First-principles data

incoming O atom adsorbed on Ru(0001) with 5.0 O per nm² already on the surface (1.59 nm² cell) was studied in RPBE//rev-vdW-DF2 (remark: the same calculation in rev-vdW-DF2 missed its lab check on clean surfaces; the clean surface's cell may differ in width), where its E_ads − E_ads(clean surface), positive if weaker equals 0.58 eV.

Within optB88-vdW//rev-vdW-DF2, MoF5 adsorbed on Mo(110) with an F precoverage of 7.1 nm⁻² (1.12 nm² cell) (remark: the same calculation in rev-vdW-DF2 missed its lab check on clean surfaces; the layer rearranges into a higher form than its reference, and a lower one may exist; it may split as it lands; an adsorbed state may be short-lived) is found to have an E_ads − E_ads(clean surface), positive if weaker of 0.76 eV.

Rh(CH3C(O)CHC(CH2)O)(C2H4)2 adsorbed on Rh(111) precovered with 23.5 B per nm² (1.57 nm² cell) was studied in rev-vdW-DF2 (remark: this method missed its lab check on clean surfaces; the surface itself rearranges; the layer rearranges into a lower form than its reference; the search may have missed a lower arrangement of the layer; it binds differently on the clean surface), where its E_ads − E_ads(clean surface), positive if weaker equals -1.21 eV.

Within r2SCAN+rVV10//rev-vdW-DF2, MeCp adsorbed on Ir(111) precovered with 5.6 CO per nm² (1.61 nm² cell) (remark: the same calculation in rev-vdW-DF2 missed its lab check on clean surfaces; the clean surface's cell may differ in width) is found to have an E_ads − E_ads(clean surface), positive if weaker of 0.31 eV.